First-principles data

| compound | space group | method | result |
|---|---|---|---|
| CGe3Sm5 | P6_3/mcm | r2SCAN | worst-axis resistivity scaling figure of merit ρ0 × λ 84.3 ×10⁻¹⁶ Ω m² |
| Ba2RuO5 | P4/mmm | r2SCAN | worst-axis resistivity scaling figure of merit ρ0 × λ 283 ×10⁻¹⁶ Ω m² |
| Cu3Ni2 | R-3m | r2SCAN | worst-axis resistivity scaling figure of merit ρ0 × λ 9.88 ×10⁻¹⁶ Ω m²; transport spin polarisation 25 % |
| In3Ni2PdY3 | P-62m | r2SCAN | worst-axis resistivity scaling figure of merit ρ0 × λ 22.4 ×10⁻¹⁶ Ω m² |
| AlN3Y4 | P6_3/mmc | r2SCAN | worst-axis resistivity scaling figure of merit ρ0 × λ 220 ×10⁻¹⁶ Ω m² |
| Al6CoIr5 | Cmmm | r2SCAN | worst-axis resistivity scaling figure of merit ρ0 × λ 27.2 ×10⁻¹⁶ Ω m²; transport spin polarisation -19 % |
| Ta14Al | P42/mnm | r2SCAN | worst-axis resistivity scaling figure of merit ρ0 × λ 29.9 ×10⁻¹⁶ Ω m² |
| Ge4La3Si2 | C2/m | r2SCAN | worst-axis resistivity scaling figure of merit ρ0 × λ 23.3 ×10⁻¹⁶ Ω m² |
| ordered Hf0.5Ti0.5Ag2 | P4/mmm | r2SCAN | worst-axis resistivity scaling figure of merit ρ0 × λ 48.2 ×10⁻¹⁶ Ω m²; transport spin polarisation 14 % |
| Ag2Au5Mg2 | P-1 | r2SCAN | worst-axis resistivity scaling figure of merit ρ0 × λ 14.6 ×10⁻¹⁶ Ω m² |
| CoNi5Se12 | C2/m | r2SCAN+rVV10 | worst-axis resistivity scaling figure of merit ρ0 × λ 45.6 ×10⁻¹⁶ Ω m² |
| Ca4Ga5Sc | P4/mmm | r2SCAN | worst-axis resistivity scaling figure of merit ρ0 × λ 21.4 ×10⁻¹⁶ Ω m² |
| NiPb3Pr5 | P6_3/mcm | r2SCAN | worst-axis resistivity scaling figure of merit ρ0 × λ 58.5 ×10⁻¹⁶ Ω m²; transport spin polarisation 45 % |
| Y4BiSe2 | Cmcm | r2SCAN+rVV10 | worst-axis resistivity scaling figure of merit ρ0 × λ 57.4 ×10⁻¹⁶ Ω m² |
| ZnSn4Sb5 | R3m | r2SCAN+rVV10 | worst-axis resistivity scaling figure of merit ρ0 × λ 75.9 ×10⁻¹⁶ Ω m² |
| BaIn2Mg2 | P4/mmm | r2SCAN | worst-axis resistivity scaling figure of merit ρ0 × λ 17.9 ×10⁻¹⁶ Ω m² |